Simulation summary

Within HSE06, B_Ga in wurtzite gallium nitride (charge +1, spin 1/2, about C3v symmetry, nucleus: B with 3 N at 1.53 Å, part of the defect, 2.75 Å from the atom with the most spin) (remark: in a test radical the isotropic part was over 25% off the all-electron value) is found to have an isotropic component of the boron-11 hyperfine interaction of -0.30 MHz and an axial part b of the boron-11 hyperfine tensor (where A∥ = a + 2b) of 0.67 MHz. monoclinic (P21/c) HfO2 with Al on 12.5% of the cation sites and compensating vacancies on 3.12% of the O sites, with the dopants filling adjacent cation planes in turn, normal to the polar phase's a axis (Hf28Al4O62 supercell, cell shape and volume relaxed to zero stress) was studied in r2SCAN+rVV10 (remark: not checked against measurements), where its shortest axis of the pseudocubic unit cell equals 5.084 Å, its intermediate edge length of the pseudocubic cell equals 5.115 Å and its largest pseudocubic lattice parameter equals 5.211 Å. Si in place of one W atom 3.1 Å below the Si-terminated tetragonal WSi2(112) surface (Si relaxes off the site) was studied in rev-vdW-DF2 (remark: a host atom moved far off its site), where its h_Si above the clean-surface top atomic plane equals -1.65 Å, its Si offset from the lattice site equals 1.48 Å, its Si-to-nearest-Si distance equals 2.41 Å, its nearest Si–W separation equals 2.52 Å, its net Bader charge of Si equals -0.08 e and its maximal displacement magnitude among host atoms equals 1.44 Å. Within PBEsol, randomly distributed substitutional Mo on Si sites in trimolybdenum silicide (space group Pm-3n) (6.2 defects per 100 lattice sites, i.e. 25% of the Si sublattice) is found to have a shortest Si–Si distance of 4.19 Å, a minimum Si–Mo nearest-neighbor distance of 2.68 Å and a shortest Mo–Mo distance of 2.40 Å. Within LAK on r2SCAN geometries, a Zn atom (bonded to 5 O; 2.94 Å from the defect) at an O vacancy holding two H (charge 0; as two H on metals; the missing O was bonded to 2 In and 2 Zn; nearest metals Zn at 1.9 Å, In at 2.1 Å, In at 2.2 Å, Zn at 3.0 Å and Zn at 3.3 Å) in amorphous indium-zinc oxide (1:2 In:Zn) (remark: such values missed their lab check; a learned potential made the glass) is found to have an electric quadrupole interaction constant C_Q(⁶⁷Zn) of -17.8 MHz. Within CCSD(T)//PBE0-D3(BJ), the gas-phase reaction ScCl2(NEtMe) → ScCl2 + NEtMe (remark: not checked against measurements) is found to have a BDE_298 of 387.2 kJ/mol. Within PBEsol on HSE06 geometries, the (C_i–Ge_Si) defect complex in c-silicon (charge +1, spin 1/2, about Cs symmetry, nucleus: Si with 4 Si at 2.34 to 2.36 Å, 3.31 Å from the atom with the most spin, mean of 2 alike) (remark: sensitive to the k-mesh; rough, as it's sensitive to the k-mesh; the isotropic part lacks core polarization) is found to have a ²⁹Si a_iso of -11.4 MHz and a silicon-29 dipolar hyperfine coupling constant (A∥ − A_iso)/2 of -3.41 MHz. Within PBE0-D3(BJ)/SMD//B3LYP-D4 with no outer waters and a literature proton hydration energy, the aqueous half-reaction [Co(C2H4NO2)(H2O)4]²⁺ + e⁻ ⇌ [Co(C2H4NO2)(H2O)4]⁺ (ligand, in any protonation state: glycinate) (remark: the same calculation in ωB97M-V/SMD missed its lab check; the method's mean absolute error on like measurements is 0.38 V) is found to have a standard electrode potential vs SHE of 1.85 V. gaseous PS2 (name: phosphorus disulfide) was studied in r2SCAN-D4//ωB97X-D3(BJ) (remark: not checked against measurements), where its vertical IE equals 9.31 eV, its adiabatic ionization energy (rearranged cation) equals 8.76 eV, its vertical EA equals 2.35 eV, its adiabatic electron affinity equals 2.87 eV and its negative-ion vertical detachment energy equals 3.11 eV. Within rev-vdW-DF2, gaseous Zn4(OCH2tBu)4(Et)4 (from the crystal with space group P42/n, 2 formula units per primitive cell) is found to have a dipole moment of 0.00 D, a lowest harmonic vibrational frequency of 21 cm^-1, an average Zn–C bond length of 1.968 Å and an average Zn–O bond length of 2.102 Å. Within PBEsol, polar orthorhombic (Pca21) ZrO2 with Gd on 6.25% of the cation sites and compensating vacancies on 1.56% of the O sites ((001) film, -3% biaxial strain, Zr30Gd2O63 SQS cell, homogeneous polarization switching with polar and spacer layers interchanged) (remark: the same calculation in r2SCAN+rVV10 missed its lab check; real films switch at far lower fields) is found to have an intrinsic coercive field from the maximum slope of the switching path, forward of 9.6 MV/cm and a backward intrinsic coercive field (maximum-slope estimate from the switching path) of 6.2 MV/cm. Within optB88-vdW//rev-vdW-DF2, Ti(CH3CH(CH3)O)3N adsorbed on N/Ti-terminated TiN(100) (remark: the same calculation in rev-vdW-DF2 missed its lab check) is found to have a formation energy w.r.t. Ti(s) + CH4(g) + H2O(g) + NH3(g) + H2(g) of -0.57 eV. Within HSE06, Mo_Al in cubic aluminum antimonide (remark: spin-orbit coupling matters here, and is left out; less sure for a partly filled d or f shell; a charge may not be stable) is found to have a (-/2-) thermodynamic transition level above the valence band edge of 1.50 eV and a (-/2-) thermodynamic transition level below the conduction band edge of 0.26 eV. the reaction MoCp(CO)2(NO)* → Mo(CO)2(NO)* + (Cp)* on Mo(110) precovered with 4.6 H per nm² (supercell area of 1.75 nm²) was studied in rev-vdW-DF2 (remark: this method missed its lab check on clean surfaces' barriers; DFT didn't follow the whole path; the clean surface's value is doubtful), where its difference in gas-referenced transition-state energy between the covered and clean surfaces (covered − clean) equals 0.12 eV. Within r2SCAN + Landauer transport, the asymmetric 21.8° grain boundary (1 -5 3)/(1 -17 5) (Σ21) in fluorite NiSi2 (remark: this method missed its lab check on pure metals' clean boundaries) is found to have a Sharvin-corrected specific resistance of 3.25 fΩ m², an average probability that an electron coming from the (1 -5 3) grain is reflected of 64.2 %, an average probability that an electron coming from the (1 -17 5) grain is reflected of 62.7 % and a ballistic Landauer conductance per unit area of 0.1955 ×10¹⁵ S/m². Within transition-state theory on optB88-vdW//r2SCAN+rVV10 (no better than guessing on published processes), the initial uptake of bis(ethylcyclopentadienyl)ruthenium after the inhibitor N,N-dimethylaniline (100 Pa; a full layer wherever it stays) on pristine Ru(0001) compared with an amorphous Si3N4 surface carrying 4.3 NH2 and 4.3 NH groups per nm² (at 10 Pa precursor) (remark: r2SCAN+rVV10 missed its lab check on sticking probabilities; first steps on ideal surfaces, not a film's selectivity; one patch of a glass that a learned potential made; the slab has a lower form; this approach missed its lab check on selectivity; uptake on Ru(0001) is rough; uptake on Si3N4 is rough) is found to have a log10 of the relative uptake rate on Ru(0001) versus Si3N4 at 150 °C of 8.1, a log10 of the relative uptake rate on Ru(0001) versus Si3N4 at 250 °C of 6.5 and a log10 of the relative uptake rate on Ru(0001) versus Si3N4 at 350 °C of 5.5. An H atom (neighbours Zn at 1.79 Å (which has 4 O), Zn at 1.93 Å (4 O); nearest O at 2.31 and 2.39 Å) with the most spin in its sphere at interstitial H (charge 0; as H on metal; nearest metals Zn at 1.8 Å, Zn at 1.9 Å, Zn at 2.8 Å, Zn at 3.1 Å and Ga at 3.3 Å) in amorphous gallium-zinc oxide (2:1 Ga:Zn) was studied in r2SCAN (remark: a learned potential made the glass; this form is never the stable one in HSE06), where its s-orbital spin population in the atom's PAW sphere equals 0.245 electrons. Within LC-ωPBE-D3(BJ)/SMD//B3LYP-D4, the aqueous oxidation of the Si-H bond of Si(BH3⁻)(SiH3)(OH)-H (a cluster model of silicon with boron) by peracetic acid (3 further explicit waters, etchant at 1 mol/L, one-step oxidation) (remark: this method missed its lab check; B3LYP-D4 and ωB97M-V disagree, so the saddle may be misplaced) is found to have an effective activation Gibbs energy at 25 °C (maximum rise above the lowest preceding minimum, reactants included) of 125.8 kJ/mol and a log10(k_Eyring/s⁻¹) per bond at 25 °C with 1 mol/L etchant of -9.2. F in place of one Co atom in the top plane of the ferromagnetic Co(0001) surface (optimized geometry has F off its nominal site) was studied in r2SCAN+rVV10 on rescaled rev-vdW-DF2 geometries (remark: the same calculation in rev-vdW-DF2 missed its lab check on pure metals), where its formation energy of substitutional F on the Co site, with μ_F from gas-phase HF − ½ H2 and μ_Co from ferromagnetic bulk Co equals 0.24 eV and its energy of segregation from the corresponding site 4.0 Å deep to this site (negative if favorable) equals -2.68 eV. Nb on Ir's site at the 1/2⟨110⟩ edge dislocation in Ir (space group Fm-3m) (Burgers vector 1/2⟨110⟩, line along ⟨112⟩, glide plane (111), one defect per 9.4 Å of line) was studied in RPBE on PBEsol geometries (remark: the same calculation in r2SCAN missed its lab check in other metals), where its E_b to the dislocation, positive if attractive equals 0.62 eV. The band of the bend of NH bonded to two Si (the 2nd highest in wavenumber of 4 such; one mode per cell) at the reacting site after the step N-HfCl3* + NH3 → N-HfCl2(NH2)* + HCl (earlier: HfCl4 binds at N-H and loses Cl as HCl) on β-Si3N4(0001) surface terminated with 6.0 NH2 and 6.0 NH per nm² (1.5 nm² surface cell) was studied in r2SCAN+rVV10 (remark: such values missed their lab check in r2SCAN+rVV10; the product may have lower forms), where its harmonic frequency ω equals 1152 cm^-1 and its harmonic wavenumber after deuteration (H → D) equals 992 cm^-1. the aqueous reaction CH3C(O)OOH + SiH2(OH)(AsH2) → CH3COOH + SiH2(OH)(OAsH2) (undissociated molecules at 1 mol/L in pure water, no explicit solvent) was studied in DLPNO-CCSD(T)/CBS//B3LYP-D4 plus ωB97M-V/SMD solvation (remark: checked against only a few measurements), where its reaction Gibbs energy Δ_rG at 25 °C equals -393.3 kJ/mol. Within r2SCAN ΔSCF on r2SCAN+rVV10 geometries, a surface Si atom (bonded to 3 O, and to F of the adsorbate; 2.3 Å below the adsorbate-free surface's top heavy atom) beside reacted XeF2 (split into CH3FXe (with CH3 from the slab, with no bond to the surface) and F (on Si)) on CH3-terminated α-cristobalite SiO2(101) (4.9 Si-CH3/nm²) (θ = 0.61 nm⁻²) (remark: its lab check passed, but had no case like this; other products may be lower) is found to have a Si 2p3/2 core ionization energy (relative to the vacuum level of the surface with no adsorbate, calibrated using one experimental peak) of 108.17 eV, a Si 2p3/2 CLS relative to the substrate component of 0.71 eV, an initial-state term of ΔE_B(Si 2p3/2) relative to the substrate line of 0.47 eV and a final-state contribution to the Si 2p3/2 core-level shift relative to the substrate peak of 0.24 eV. Within DLPNO-CCSD(T)/CBS//B3LYP-D4 plus ωB97M-V/SMD solvation, Si-N bond breaking by HF(aq) in SiCN modeled as a Si(NH2)3-NHCH3 cluster (extra explicit waters: 3, etchant: 1 M, mechanism: associative) (remark: this method missed its lab check; ωB97M-V's Si-N barriers are far below those from measured etch rates) is found to have an effective activation Gibbs energy at 25 °C (maximum rise above the lowest preceding minimum, reactants included) of 26.7 kJ/mol and a log10(k_Eyring/s⁻¹) per bond at 25 °C with 1 mol/L etchant of 8.1.